Crystal & System & Theory & Remark & Result \\
\hline
elementary step C2H5* → CH3* + CH2* over Si/Ti-terminated C54-TiSi2(131) with lattice axes ordered a < b < c & - & r²SCAN+rVV10//rev-vdW-DF2 & not checked against measurements & reaction energy for separately adsorbed reactants and products -0.18 eV \\
Si(001) 2x1 (rest of the surface covered with H) & reaction CH3* + H* → CH4(g) (recombinative desorption) at facing atoms of two dimer rows (Si-CH3 and Si-H), 2.36 nm² cell & HSE06-D3(BJ)//r²SCAN+rVV10 & not checked against measurements & reaction energy to the separated products 2.14 eV; energy change to the adsorbed products, before desorption 1.97 eV; gaseous product desorption energy 0.17 eV \\
surface reaction SiH4* → SiH3* + H* on CsCl-type RuSi (110), Ru/Si-terminated, carrying 14.4 Si per nm² beforehand & 0.97 nm² cell & r²SCAN+rVV10//rev-vdW-DF2 & not checked against measurements; the surface itself rearranges & reaction energy for separately adsorbed reactants and products -0.42 eV \\
clean Ta(110) & reaction WCl4* → WCl3* + Cl* (further dissociation; following WCl5 → WCl4* + Cl*; the grafted W is bonded to four Ta of the surface), 1.23 nm² cell & rev-vdW-DF2//r²SCAN+rVV10 & not checked against measurements; other bonds change too; the starting surface has a lower form & reaction energy -1.67 eV \\
β-Si3N4(0001) with 6.0 F and 6.0 NH per nm² & etch step (*N)2(*NH)SiF + Cl(g) → (*N)2SiClF + *NH• (Cl• breaking the Si-N back bond (to *NH), from the Si side), 1.50 nm² cell & HSE06-D3(BJ)//r²SCAN+rVV10 with a CCSD(T) cluster correction & not checked against measurements; other bonds change too; without the halogen atom's spin-orbit coupling & energy change from the separated reactants to the product 4.00 eV \\
reaction OCHCH2CO* + O* → OCCH2CO* + OH* on the Ir(100) surface & - & RPBE//rev-vdW-DF2 & not checked against measurements & reaction energy for separately adsorbed reactants and products -0.58 eV \\
bond scission in NiCl2* yielding NiCl* + Cl* on Si-terminated NiSi2(111) after adsorption of an additional 15.6 Si atoms nm⁻² & 1.15 nm² cell & RPBE//rev-vdW-DF2 & this method puts whole depositions too far uphill; an adsorbed state may be short-lived; it may split as it lands & reaction energy for separately adsorbed reactants and products -0.44 eV \\
surface reaction SiBr2CH3(a) → CH3(a) + SiBr2(a) on ZrSi2(021) terminated by Si (cell with c < a < b) & - & r²SCAN+rVV10//rev-vdW-DF2 & not checked against measurements & reaction energy for separately adsorbed reactants and products -0.35 eV \\
the reaction Ta((CH3)3CN)(N(CH3)2)3(NH3)* → Ta((CH3)3CN)(HN(CH3)2)(N(CH3)2)2(NH2)* on N-terminated ε-TaN(10-11) & - & RPBE//rev-vdW-DF2 & this method puts whole depositions too far uphill; a pose with a barely broken bond is lower & reaction energy for separately adsorbed reactants and products -0.56 eV \\
hydroxylated α-cristobalite SiO2(101) (single silanols, 4.9 OH/nm²) & reaction O-SiH2(NEt2)* + OH → O-SiH2(NEtCHMe)* + H2O (hydrogen abstraction by a radical; following O-H* + SiH2(NEt2)2 → O-SiH2(NEt2)* + HNEt2; the grafted Si is bonded to one O of the surface), 1.63 nm² cell & HSE06-D3(BJ)//r²SCAN+rVV10 with a CCSD(T) cluster correction & not checked against measurements & ΔE from infinitely separated reactants to infinitely separated products -1.03 eV; ΔE (separated reactants → adsorbed products, before desorption) -1.21 eV; gaseous product desorption energy 0.18 eV \\
surface reaction Al(CH3)F2_ads → AlF2_ads + CH3_ads over Pt(111) & - & rev-vdW-DF2 & this method puts whole depositions too far uphill; a bond is so stretched that an adsorbate may be little more than its pieces & reaction energy for separately adsorbed reactants and products -0.34 eV \\
the reaction SiCl3F* → SiCl3* + F* on Co/Si-terminated CoSi2(110) & - & rev-vdW-DF2 & not checked against measurements & reaction energy for separately adsorbed reactants and products -0.61 eV \\
amorphous SiO2 with one OH group to six Si (modelled as Si36O75H6) & reaction Si-O + CH3OH → Si-OCH3 + H-O of one molecule with one Si-O bond, mean over 3 typical bonds & PBE0-D3(BJ) on r²SCAN+rVV10 geometries & the same calculation in r2SCAN+rVV10 missed its lab check on reaction energies; the glass is a bond-switching model; at some sites it includes a lasting rearrangement of the glass & E(product) − E(empty glass) − E(free molecule) 0.75 eV \\
the reaction CH3C(C)NC(CH2)NC(CH2)CH2* → CH3C(C)NCCH2* + CH2C(CH2)N* on Al/Cu-terminated η2-CuAl(001) (axes b < c < a) & - & optB88-vdW//rev-vdW-DF2 & not checked against measurements & reaction energy for separately adsorbed reactants and products -0.75 eV \\
H-covered GaN(000-1) surface & reaction GaCl3(g) + H* → GaCl2* + HCl(g) (exchange with a surface group; the molecule's Cl atom bonds to the surface group's H atom, and the rest of the molecule stays on the surface) at a surface N atom, H on three top atoms in four, 1.05 nm² cell & HSE06-D3(BJ)//r²SCAN+rVV10 & not checked against measurements & reaction energy after desorption of the gaseous product, relative to the separated reactants -0.45 eV \\
elementary step CHCHCHC* → CCHCHC* + H* at the Al/Ru-terminated (110) surface of RuAl & - & optB88-vdW//rev-vdW-DF2 & not checked against measurements & reaction energy for separately adsorbed reactants and products -0.35 eV \\
the reaction H2O* + F* → HF* + OH* on Rh(100) & - & RPBE//rev-vdW-DF2 & not checked against measurements & reaction energy for separately adsorbed reactants and products 0.07 eV \\
HCOOH(ads) → CHOH(ads) + O(ads) on Ru(0001) with 1.3 nm⁻² of preadsorbed 1,5-cyclooctadiene & 1.59 nm² cell, cod: 1,5-cyclooctadiene & r²SCAN+rVV10//rev-vdW-DF2 & not checked against measurements; an adsorbed state may be short-lived & reaction energy for separately adsorbed reactants and products -0.60 eV \\
reaction cyclo[CH2CH2CH2CH2CH]* → cyclo[CH2CH2CH2CHCH]* + H* on Mo/N-terminated β-Mo2N(001) & - & rev-vdW-DF2 & not checked against measurements & reaction energy for separately adsorbed reactants and products -0.41 eV \\
the reaction HCN* → CH* + N* on Si-terminated NbSi2(10-12) precovered with 3.9 Si per nm² & 1.53 nm² cell & RPBE//rev-vdW-DF2 & not checked against measurements; the surface itself rearranges; an adsorbed state may be short-lived; the search may have missed a lower arrangement of the layer & reaction energy for separately adsorbed reactants and products -1.07 eV \\
*CH3NH2 → *CH2NH2 + *H on Mo5Si3(110) (Si-terminated) & - & rev-vdW-DF2 & not checked against measurements & reaction energy for separately adsorbed reactants and products -0.19 eV \\
vitreous As2Se3 & reaction Se-Se + H2 → Se-H + H-Se of one molecule with one Se-Se bond, at one 2.36 Å bond picked as typical, with the attacked Se bonded to 1 Se and 1 As, and the leaving Se to 1 Se and 1 As at an angle of 108° to the bond & r²SCAN on r²SCAN+rVV10 geometries & the same calculation in r2SCAN+rVV10 missed its lab check on reaction energies; a learned potential made the glass & E(product) − E(empty glass) − E(free molecule) 0.24 eV \\
Ge(100)-(2×1) slab fully H-capped at the dimers, one H per dimer atom & etch step (*Ge)GeF3 + F(g) → *Ge• + GeF4(g) (F• breaking the last Ge-Ge back bond; once the site has reacted with 2 HF), 1.28 nm² cell & rev-vdW-DF2//r²SCAN+rVV10 & not checked against measurements; its electronic state is in doubt & reaction energy before product desorption, relative to the separated reactants -3.15 eV; E_des of the gaseous product 0.28 eV \\
reaction PH* → H* + P* on Al/Cu-terminated θ-CuAl2(101) & - & rev-vdW-DF2 & not checked against measurements & reaction energy for separately adsorbed reactants and products -0.30 eV \\